We ran HSE on Rh3Te2 [Cmcm] (relaxed using the r2SCAN functional, a the shortest axis and b the longest) and found that its resistivity–mean free path product for transport along a, constant-λ approximation is 10.4 ×10⁻¹⁶ Ω m², its b-axis ρ₀λ figure of merit in the constant-mean-free-path approximation is 23.1 ×10⁻¹⁶ Ω m², its resistivity–mean free path product for transport along c, constant-λ approximation is 22.7 ×10⁻¹⁶ Ω m² and its ρ·λ (constant-MFP model, with ρ taken as 3/Tr σ) is 16.3 ×10⁻¹⁶ Ω m².
When the Al–Cl bond cleavage AlCl* → Al* + Cl* on the Al/Rh-terminated (110) face of RhAl is calculated with harmonic transition-state theory on r2SCAN+rVV10//rev-vdW-DF2 (remark: the same calculation in rev-vdW-DF2 missed its lab check on barriers), the decadic logarithm of the forward rate coefficient in s⁻¹ at 200 °C is 1.3, the decadic logarithm of the forward rate coefficient in s⁻¹ at 300 °C is 3.3, the decadic logarithm of the forward rate coefficient in s⁻¹ at 400 °C is 4.6, the log10 of the backward rate constant in site⁻¹ s⁻¹ at 300 °C and unit coverages is 10.8 and the log10 of the reactive sticking probability at 300 °C is 0.0.
When the point defect Co_Si in CoSi2 [Fm-3m] is calculated with RPBE + defect scattering theory (remark: not checked against measurements), the residual resistivity per atomic percent in the dilute limit is 22.8 μΩ cm per at.%.
We ran r2SCAN+rVV10 on polar orthorhombic (Pca21) HfO2 with Si on 6.25% of the cation sites (ε = -1% (biaxial), (111) film, Hf30Si2O64 SQS supercell, uniform P reversal along the tetragonal-mediated path) (remark: not checked against measurements; the tetragonal structure is distorted) and found that its ferroelectric switching barrier is 28.1 meV per formula unit, its energy of the switched state relative to the initial state, with the dopant sites unchanged is 11.4 meV per formula unit, its spontaneous polarisation along c, taken as half the switched charge is 40.3 μC/cm2 and its out-of-plane spontaneous polarisation is 23.9 μC/cm2.
When Fe on Al's site in α-Al2O3 [R-3c] (charge +2, spin 3/2, about C3 symmetry, nucleus: O with 1 Fe at 1.80 Å and 3 Al at 1.93 to 2.13 Å, 1.8 Å from the atom with the most spin, mean of 3 alike) is calculated with r2SCAN on HSE06 geometries, the oxygen-17 quadrupole coupling constant (QCC) is -5.04 MHz and the Voronoi atomic spin population ρ is 0.130 electrons.
We ran ωB97M-V//r2SCAN+rVV10 on HNEt2 adsorbed on amorphous HfO2 with 6.7 OH per nm² (coverage 0.84 × 10¹⁴ cm⁻², molecular state) (remark: not checked against measurements; one small patch, and a learned potential made the glass) and found that its ΔE_ads (negative means binding) is -1.52 eV.
We ran r2SCAN-D4//ωB97X-D3(BJ) on the gas-phase dissociation Sr(OH)2 → Sr(OH) + OH (remark: not checked against measurements) and found that its bond dissociation energy at 0 K is 4.35 eV.
We ran ωB97M-V/SMD//B3LYP-D4 with 12 explicit outer waters plus a DLPNO-CCSD(T) correction found without them on the reaction [SbF3(OH)3]⁻ + HF ⇌ [SbF4(OH)2]⁻ + H2O in aqueous solution (remark: not checked against measurements, and ωB97M-V/SMD's mean absolute error on binding constants is 1.8 log units) and found that its log10(Keq) at T = 25 °C is 1.7.
We ran r²SCAN on a Zn atom (bonded to 4 O; to 5 O without the defect; 2.50 Å from the defect) at an O vacancy holding one H (charge -1; as H on metal; the missing O was bonded to 2 In, 1 Ga and 1 Zn; nearest metals In at 1.6 Å, In at 2.0 Å, Zn at 2.2 Å, Ga at 3.3 Å and Ga at 3.4 Å) in amorphous-phase InGaZnO4 (remark: not checked against measurements; a learned potential made the glass; metals trap two of the electrons, and in HSE06 such forms are almost never as stable as charge +1; without the cell's charged background, about 0.2 eV higher per unit of positive charge; with the core hole its sign may differ) and found that its Zn 1s binding energy shift in the initial-state approximation, relative to the Zn mean in the pristine film is 0.06 eV and its initial-state ΔBE(Zn 1s) vs. the same atom without the defect is 0.21 eV.
When a C atom (in C2F3O2; bonded to 3 F and C) of reacted CF3COOH (split into C2F3O2 (on Si) and H (on O)) on dried amorphous SiO2, with strained, exposed Si and 1.4 free OH per nm² (coverage 0.69 per nm²) is calculated with r2SCAN+rVV10 (remark: one small patch, and a learned potential made the glass; the surface is metastable, as it has a lower form; other products may be lower), the shortest C–F bond length is 1.33 Å, the largest bonded C–F distance is 1.34 Å, the C–C bond length is 1.54 Å and the perpendicular height above the outermost heavy atom of the adsorbate-free substrate is 2.3 Å.
We ran optB86b-vdW on a 5-layer stack of WS2 in AbA BcB CaC AcA CaC stacking (anion positions in capital letters, lowest atomic plane first) (remark: not checked against measurements) and found that its ΔV (electrostatic potential averaged over atomic sites, layer 2 − layer 1, counted from the bottom) is -49.7 mV, its ΔV (electrostatic potential averaged over atomic sites, layer 3 − layer 2, counted from the bottom) is -57.8 mV, its ΔV (electrostatic potential averaged over atomic sites, layer 4 − layer 3, counted from the bottom) is -0.9 mV and its ΔV (electrostatic potential averaged over atomic sites, layer 5 − layer 4, counted from the bottom) is -7.1 mV.
When an isolated pair of neutral Li and Sb atoms (lowest electronic state found, relative to the separate atoms) is calculated with scalar-relativistic ωB97M-V (remark: not checked against measurements), the energy relative to the separated atoms at R = 0.35 Å is 893.5 eV, the energy relative to the separated atoms at R = 0.4 Å is 637.1 eV, the energy relative to the separated atoms at R = 0.45 Å is 470.5 eV, the energy relative to the separated atoms at R = 0.5 Å is 357.8 eV, the energy relative to the separated atoms at R = 0.6 Å is 217.3 eV and the energy relative to the separated atoms at R = 0.7 Å is 133.9 eV.
When an O atom (bonded to 3 Zn; 1.65 Å from the defect) at interstitial H (charge +1; as a hydroxyl; nearest metals Zn at 2.4 Å, Ga at 2.5 Å, Zn at 2.6 Å, Zn at 2.8 Å and Zn at 2.9 Å) in amorphous InGaZnO_x (In/Ga/Zn molar ratio 1/3/6) is calculated with r²SCAN (remark: not checked against measurements; a learned potential made the glass; without the cell's charged background, about 0.2 eV higher per unit of positive charge; with the core hole its sign may differ), the O 1s binding energy shift in the initial-state approximation, relative to the O mean in the pristine film is 0.15 eV and the initial-state ΔBE(O 1s) vs. the same atom without the defect is 0.64 eV.
We ran r2SCAN-D4/SMD//B3LYP-D4 with no outer waters and a literature proton hydration energy on the dissociation of aqueous [SeO2(OH)2] into H⁺ and [SeO3(OH)]⁻ (remark: the same calculation in ωB97M-V/SMD missed its lab check; the method's mean absolute error on like measurements is 4.0 log units) and found that its acidity constant pK_a at 25 °C is -5.3.
We ran one-shot HSE06 on r2SCAN+rVV10 orbitals and geometries on a free-standing (101) film of 5 cation layers cut from tetragonal (P42/nmc) Hf0.5Zr0.5O2 (indexed on a 3.6 × 3.6 × 5.2 Å cell, Hf and Zr in alternate planes, with 2 × (O replaced by NH) on each face per 45 Å² cell) (remark: not checked against measurements) and found that its surface formation energy (mean of both faces, relative to the crystal and free NH3 and H2O at 0 K) is 1.8 J/m², its E_form referenced to monoclinic P21/c bulk and free molecular NH3 and H2O at 0 K is 645.3 meV per cation, its bulk energy of the parent phase with respect to monoclinic P21/c bulk is 125.9 meV per cation and its surface functionalization energy per O replaced by NH (from the bare film, reactant NH3, byproduct H2O, negative if downhill) is 0.937 eV.
We ran optB88-vdW//r2SCAN+rVV10 on the reaction HfCl4 → HfCl3* + Cl* at a full inhibitor layer of 3-hexyne (bound by hexyne → C6H9* + ½ H2; 3.3 per nm²), less one molecule per cell, on Mo(110) (clean surface) (simulation cell cross-section 1.54 nm²) (remark: not checked against measurements) and found that its ΔEr for forming the adsorbed products from the non-interacting reactants is -1.73 eV.
When Si-N bond breaking by HF(aq) in SiCN modeled as a Si(NH2)3-N(CH3)SiH3 cluster (3 additional explicit water molecules, 1 M etchant, associative mechanism) is calculated with ωB97M-V/C-PCM//B3LYP-D4 (remark: this method missed its lab check), the G_rel of the 4th TS (Si–N bond-breaking step, 25 °C, separated reactants as reference) is -1.4 kJ mol⁻¹ and the ΔGPC relative to isolated reactants (T = 25 °C) is -74.8 kJ mol⁻¹.
When an O atom (bonded to 3 Ga; 3.01 Å from the defect) at interstitial H (charge -1; as a hydroxyl; nearest metals Ga at 2.6 Å, Ga at 2.6 Å, Ga at 2.8 Å, Ga at 2.8 Å and Ga at 2.9 Å) in amorphous Ga2O3 is calculated with r²SCAN (remark: such values missed their lab check; a learned potential made the glass; metals trap two of the electrons, and in HSE06 such forms are almost never as stable as charge +1), the C_Q (e²qQ/h) of ¹⁷O is 6.65 MHz and the EFG asymmetry parameter η is 0.37.
We ran HSE06+rVV10 on r2SCAN+rVV10 geometries on lone Bi atom on a substrate-free pristine 1T-SnS2 single layer (as adsorbed, periodic sheet model with 48 atoms) (remark: the spin state depends on the k-mesh) and found that its HOMO energy relative to the vacuum level on the atom's side is -5.30 eV and its LUMO energy referenced to vacuum at the atom-bearing face is -5.03 eV.
When the gas-phase reaction Ti(nPr)(OMe)3 → TiH(OMe)3 + propene is calculated with ωB97M(2)//PBE0-D3(BJ) (remark: not checked against measurements), the reaction enthalpy at 298 K is 113.4 kJ mol⁻¹.
We ran HSE06-D3(BJ)//r2SCAN+rVV10 on the reaction O-H* + Ru(tmm)(CO)3 → O-Ru(CO)3(tmm·H)* (Ru(tmm)(CO)3 = tricarbonyl(trimethylenemethane)ruthenium) at a full inhibitor layer of acetylacetone (enol) (bound by Hacac + OH* → C5H7O2* + H2O; 3.1 per nm²), less one molecule per cell, on a-Ta2O5 with a surface OH coverage of 4.7 per nm² (simulation cell cross-section 1.27 nm²) (remark: not checked against measurements; one patch of a glass that a learned potential made; the slab has a lower form) and found that its TS energy relative to separated reactants is 0.31 eV, its reaction barrier from the adsorbed state is 1.27 eV, its increase in TS energy caused by the inhibitor, relative to the uninhibited surface, each at its best site is 0.18 eV and its ΔEr for forming the adsorbed products from the non-interacting reactants is -0.62 eV.
We ran r2SCAN on r2SCAN+rVV10 geometries on reacted Br2 (split into 2 × Br (on Si)) on clean NiSi(010) surface (indexed in Pnma with b as the shortest axis) (at a coverage of 0.89/nm²) (remark: the thin slab distorts; the surface is metastable, as it has a lower form; other products may be lower) and found that its adsorbate-modified work function is 5.05 eV.
When the acid dissociation equilibrium C3H7NO2 ⇌ H⁺ + C3H6NO2⁻ in aqueous solution (ligand, in any protonation state: β-alaninate) is calculated with PBE0-D3(BJ)/SMD//B3LYP-D4 with 12 explicit outer waters (remark: the method's mean absolute error on like measurements is 1.6 log units), the acidity constant pK_a at 25 °C is 8.4.
We ran GGA-PBEsol on Mg and Zr co-doped wurtzite AlN (8.33% and 8.33% of cation sites, respectively) ((0001) film, εxx = εyy = +2%, single SQS cell (Al40Mg4Zr4N48), single ferroelectric domain) (remark: not checked against measurements) and found that its second-order elastic constant C11 is 304 GPa, its second-order elastic constant C12 is 117 GPa, its second-order elastic constant C13 is 113 GPa, its second-order elastic constant C33 is 220 GPa and its second-order elastic constant C44 is 108 GPa.